{"formula": "Nb1 Rh2 Zn1", "sg": "I4/mmm", "xc": "WC", "volume [Å³ per atom]": 14.5}
{"formula": "Ga2 Ge1 Mg1 O6", "sg": "R3", "case": "using the MgGa2SnO6 cell parameters", "xc": "r2SCAN", "remark": "without LO-TO splitting", "highest zone-center phonon frequency [cm⁻¹]": 632}
{"formula": "Cd2 Cs2 S1 Se2", "sg": "C2/m", "case": "(100) in-plane biaxial strain of -2%", "xc": "RS-DDH", "computed band gap [eV]": 2.89}
{"formula": "Al1 Ni5", "sg": "Cmmm", "case": "uniaxial strain ∥ [001]: -1.5%", "xc": "LDA", "net magnetic moment [μB per atom]": 0.20}